Calculated properties

| compound | symmetry | case | method | remark | result |
|---|---|---|---|---|---|
| C3Ge13 | #160 | - | r²SCAN | - | volume 18.6 Å³/atom |
| C6H4Br2O2Se | #7 | at 1 GPa | rVV10 | doubtful | mean electron mass 0.88 m_e |